Compound  Symmetry  Case  measured  Theory  Remark  Result
Ag₂Cu₂TiTe₄  #121  under biaxial strain of +1.5% in the (001) plane  -  r2SCAN+rVV10  -  elastic strain energy 2.242 meV/atom; mean biaxial stress (tension positive) 0.906 GPa
BaMg₂ZnGa  #107  -  -  DFT-PBEsol  -  elastic stiffness coefficient c33 50.60 GPa; elastic stiffness coefficient c44 23.50 GPa; direction-averaged ωp 4.261 eV; Drude ħω_p (ab-plane component) 3.749 eV; unscreened plasma frequency along c 5.133 eV; ρ × λ (directional average) 16.50 10⁻¹⁶ Ω m²
Hf₄RhZn  #123  under biaxial strain of +3% in the (001) plane  -  DFT-PBEsol  -  computed E_gap 0.00 eV
zinc titanium nitride  #122  -  -  WC  -  electron band mass 0.72 m0
BaRh₂Ga₃  #191  -  -  SevenNet-0 (machine-learned potential)  -  min. optical phonon freq. at Γ (imag. as negative) 50.32 1/cm
LaAu₂Ge₂  #139  -  -  MS0  -  computed E_gap 0.00 eV
Cu2CoSiSe4  Fmm2  -  -  DFT-HSE06  -  largest local magnetic moment (spin contribution) 2.464 μB
PdB  #63  -  -  HISS  without LO-TO splitting  ω_max(Γ) 936 1/cm
Rb2Ga2SiGe  P-6m2  +2% biaxial strain in the (0001) plane  -  BEEF-vdW  -  min. optical phonon freq. at Γ (imag. as negative) 47.16 1/cm
LiHf₂Ti  #123  -  -  MACE-MPA-0 (machine-learned potential)  -  K0 64 GPa
Y₂CoGa₃  #8  at the lattice parameters of Y₂CoSn₃  -  DFT (LDA)  -  electronic DOS in a window of about ±0.2 eV centered on the Fermi energy 0.870 states/eV per atom
Na4CuNCl2  Immm  -  -  DFT-HSE06  -  computed Eg (direct) 2.553 eV
antiperovskite Mg₃NSb  -  +1.6% biaxial (001) strain at constant perpendicular cell length  -  DFT-r2SCAN  -  elastic strain energy 5.221 meV/atom; mean biaxial stress (tension positive) 3.105 GPa
BeZn2CdTe4  P-42m  -  -  DFT-HSE06  -  computed Eg (direct) 2.276 eV
InGaAs₂  #8  -  -  DFT-r2SCAN  -  calculated density 5.435 g/cm³; average nearest-neighbor distance 2.506 Å; a-axis lattice constant 15.42 Å; lattice parameter b 4.149 Å; cell length c 7.204 Å; angle β between the conventional lattice vectors a and c 117.5 °
tantalum heminitride  #194  at the lattice parameters of Re₂N  unstrained Ta2N (hexagonal, P63/mmc): band gap 0 eV (metallic, no gap)  HSEsol  -  computed E_gap 0.00 eV
LiHgBiF₆  #143  under uniaxial strain of -0.5% in the [0001] direction  -  DFT-PBEsol  -  static dielectric constant 28.1
Mg₄BrClI₆  #8  -  -  PET-OMAD-S+D3(BJ) (machine-learned potential)  -  formation enthalpy -1.52 eV atom⁻¹
Hg₂SSe  #186  -  -  DFT-PBEsol  -  min. optical phonon freq. at Γ (imag. as negative) 18.22 1/cm
Ca4P2O  I4/mmm  -  -  DFT-PBEsol  -  K0 66 GPa
Zr₂AgCu  #99  -  -  DFT-HSE06  -  atomic volume 18.8 A^3/atom
GaAl₃As₃Sb  #160  -  -  DFT-r2SCAN  -  hole effective mass mh* harmonically averaged over directions 0.204 m0; highest Γ-point phonon frequency of the simulation cell 377.8 1/cm
BiSbV₂O₈  #3  +4.5% biaxial (100) strain at constant perpendicular cell length  -  DFT-PBEsol  -  elastic strain energy 10.68 meV/atom; mean biaxial stress (tension positive) 2.165 GPa
SrAgBi  #186  at the lattice parameters of CaAgBi  -  DFT-HSE06  -  computed Eg (direct) 0.426 eV